Simulation summary

Within r²SCAN, orthorhombic La2InSn [Imma, orthorhombic] is found to have a field gradient Vzz (La) of 5.61 ×10²¹ V/m², a field gradient's asymmetry (La) of 0.68, a quadrupole coupling size (La) of 28.0 MHz, a highest NQR line (La) of 5.69 MHz, a field gradient Vzz (In) of -14.7 ×10²¹ V/m² and a field gradient's asymmetry (In) of 0.72. tetragonal Ti2Pd3Zn [P4mm, tetragonal] was studied in r²SCAN, where its field gradient Vzz (Zn) equals -2.21 ×10²¹ V/m², its field gradient's asymmetry (Zn) equals 0.00, its quadrupole coupling size (Zn) equals 6.51 MHz and its highest NQR line (Zn) equals 1.95 MHz. Within r2SCAN+rVV10, monoclinic C12H12Br2CdN2 [C2/c, monoclinic] is found to have a field gradient Vzz (N) of -7.45 ×10²¹ V/m², a field gradient's asymmetry (N) of 0.10, a quadrupole coupling size (N) of 3.68 MHz, a highest NQR line (N) of 2.86 MHz, a field gradient Vzz (Cd) of 7.51 ×10²¹ V/m² and a field gradient's asymmetry (Cd) of 0.65. Within r²SCAN, trigonal ZrCo8Zn3 [P3m1, trigonal] is found to have a field gradient Vzz (Zr) of -2.07 ×10²¹ V/m², a field gradient's asymmetry (Zr) of 0.00, a quadrupole coupling size (Zr) of 8.81 MHz and a highest NQR line (Zr) of 2.64 MHz. rhombohedral Na3GdI3Br3 [R3, rhombohedral] was studied in r2SCAN+rVV10, where its field gradient Vzz (Gd) equals 0.40 ×10²¹ V/m², its field gradient's asymmetry (Gd) equals 0.00, its quadrupole coupling size (Gd) equals 12.4 MHz, its highest NQR line (Gd) equals 6.19 MHz, its field gradient Vzz (I) equals 12.9 ×10²¹ V/m² and its field gradient's asymmetry (I) equals 0.80. Within r²SCAN, monoclinic CuZn [C2/m, monoclinic] is found to have a field gradient Vzz (Cu) of 1.74 ×10²¹ V/m², a field gradient's asymmetry (Cu) of 0.20, a quadrupole coupling size (Cu) of 9.25 MHz, a highest NQR line (Cu) of 4.65 MHz, a field gradient Vzz (Zn) of -1.23 ×10²¹ V/m² and a field gradient's asymmetry (Zn) of 0.56. Within r2SCAN+rVV10, monoclinic YSbBr6 [C2, monoclinic] is found to have a field gradient Vzz (Y) of 0.83 ×10²¹ V/m², a field gradient's asymmetry (Y) of 0.22, a field gradient Vzz (Sb) of -0.38 ×10²¹ V/m², a field gradient's asymmetry (Sb) of 0.35, a quadrupole coupling size (Sb) of 5.00 MHz and a highest NQR line (Sb) of 1.47 MHz. tetragonal Ca2Rh4Ga3Ge [P-4m2, tetragonal] was studied in r²SCAN, where its field gradient Vzz (Ca) equals 0.24 ×10²¹ V/m², its field gradient's asymmetry (Ca) equals 0.43, its quadrupole coupling size (Ca) equals 0.236 MHz, its highest NQR line (Ca) equals 0.050 MHz, its field gradient Vzz (Ge) equals -2.67 ×10²¹ V/m² and its field gradient's asymmetry (Ge) equals 0.00. Within r²SCAN, cubic Cu2In [Fd-3m, cubic] is found to have a field gradient Vzz (Cu) of -6.74 ×10²¹ V/m², a field gradient's asymmetry (Cu) of 0.00, a quadrupole coupling size (Cu) of 35.9 MHz, a highest NQR line (Cu) of 17.9 MHz and a field gradient Vzz (In) of 0.00 ×10²¹ V/m². Within r2SCAN+rVV10, monoclinic PoS2 [C2/m, monoclinic] is found to have a field gradient Vzz (Po) of -263 ×10²¹ V/m², a field gradient's asymmetry (Po) of 0.04, a field gradient Vzz (S) of 18.5 ×10²¹ V/m², a field gradient's asymmetry (S) of 0.13, a quadrupole coupling size (S) of 31.1 MHz and a highest NQR line (S) of 15.6 MHz. rhombohedral Mg3Pd4 [R-3, rhombohedral] was studied in r²SCAN, where its field gradient Vzz (Mg) equals -0.26 ×10²¹ V/m², its field gradient's asymmetry (Mg) equals 0.13, its quadrupole coupling size (Mg) equals 1.27 MHz and its highest NQR line (Mg) equals 0.380 MHz. orthorhombic CeTbSe2S [Cmcm, orthorhombic] was studied in r2SCAN+rVV10, where its field gradient Vzz (Se) equals -3.50 ×10²¹ V/m², its field gradient's asymmetry (Se) equals 0.05, its field gradient Vzz (S) equals -1.45 ×10²¹ V/m², its field gradient's asymmetry (S) equals 0.83, its quadrupole coupling size (S) equals 2.44 MHz and its highest NQR line (S) equals 1.35 MHz. SrLa3Mn3CrO12 [R3] was studied in r2SCAN+U, where its field gradient Vzz (Sr) equals 3.95 ×10²¹ V/m², its field gradient's asymmetry (Sr) equals 0.00, its quadrupole coupling size (Sr) equals 29.1 MHz, its highest NQR line (Sr) equals 4.85 MHz, its field gradient Vzz (Cr) equals 0.52 ×10²¹ V/m² and its field gradient's asymmetry (Cr) equals 0.00. monoclinic Ti4Ta2Al3N3 [C2/c, monoclinic] was studied in r²SCAN, where its field gradient Vzz (Ta) equals 8.41 ×10²¹ V/m², its field gradient's asymmetry (Ta) equals 0.01, its quadrupole coupling size (Ta) equals 645 MHz and its highest NQR line (Ta) equals 138 MHz. monoclinic C15H16INO3 [P21, monoclinic] was studied in r2SCAN+rVV10, where its field gradient Vzz (N) equals -8.16 ×10²¹ V/m², its field gradient's asymmetry (N) equals 0.05, its quadrupole coupling size (N) equals 4.03 MHz, its highest NQR line (N) equals 3.08 MHz, its field gradient Vzz (I) equals 111 ×10²¹ V/m² and its field gradient's asymmetry (I) equals 0.09. monoclinic C3H5ClN4O4 [P21/c, monoclinic] was studied in r2SCAN+rVV10, where its field gradient Vzz (Cl) equals 40.7 ×10²¹ V/m², its field gradient's asymmetry (Cl) equals 0.07, its quadrupole coupling size (Cl) equals 80.5 MHz and its highest NQR line (Cl) equals 40.3 MHz. monoclinic Sr2Rh2As [C2/c, monoclinic] was studied in r²SCAN, where its field gradient Vzz (As) equals -2.44 ×10²¹ V/m², its field gradient's asymmetry (As) equals 0.42, its quadrupole coupling size (As) equals 18.3 MHz and its highest NQR line (As) equals 9.43 MHz. rhombohedral SrZnSbBr [R-3m, rhombohedral] was studied in r2SCAN+rVV10, where its field gradient Vzz (Br) equals -1.99 ×10²¹ V/m², its field gradient's asymmetry (Br) equals 0.00, its quadrupole coupling size (Br) equals 14.8 MHz and its highest NQR line (Br) equals 7.42 MHz. Within r²SCAN, tetragonal SrMgGa [P4/nmm, tetragonal] is found to have a field gradient Vzz (Sr) of 1.92 ×10²¹ V/m², a field gradient's asymmetry (Sr) of 0.00, a quadrupole coupling size (Sr) of 14.1 MHz, a highest NQR line (Sr) of 2.36 MHz, a field gradient Vzz (Mg) of 0.26 ×10²¹ V/m² and a field gradient's asymmetry (Mg) of 0.00. Within r²SCAN, Y12Co6Ga [Im-3] is found to have a field gradient Vzz (Y) of -4.14 ×10²¹ V/m², a field gradient's asymmetry (Y) of 0.79, a field gradient Vzz (Co) of 4.97 ×10²¹ V/m², a field gradient's asymmetry (Co) of 0.99, a quadrupole coupling size (Co) of 50.5 MHz and a highest NQR line (Co) of 9.69 MHz. Within r2SCAN+rVV10, triclinic Mg3(PO4)2·22H2O [P-1, triclinic] is found to have a field gradient Vzz (P) of -0.44 ×10²¹ V/m² and a field gradient's asymmetry (P) of 0.20. monoclinic Sr2Ag4Zn [P21/m, monoclinic] was studied in r²SCAN, where its field gradient Vzz (Zn) equals -1.82 ×10²¹ V/m², its field gradient's asymmetry (Zn) equals 0.44, its quadrupole coupling size (Zn) equals 5.38 MHz and its highest NQR line (Zn) equals 1.56 MHz. Within r²SCAN, monoclinic Ca3Hf2ZrAs6 [C2/m, monoclinic] is found to have a field gradient Vzz (Hf) of -4.86 ×10²¹ V/m², a field gradient's asymmetry (Hf) of 0.00, a quadrupole coupling size (Hf) of 396 MHz, a highest NQR line (Hf) of 84.9 MHz, a field gradient Vzz (Zr) of -1.91 ×10²¹ V/m² and a field gradient's asymmetry (Zr) of 0.01. Within r2SCAN+rVV10, RbInIBr [P4/mmm] is found to have a field gradient Vzz (Br) of -7.36 ×10²¹ V/m², a field gradient's asymmetry (Br) of 0.00, a quadrupole coupling size (Br) of 54.9 MHz and a highest NQR line (Br) of 27.5 MHz.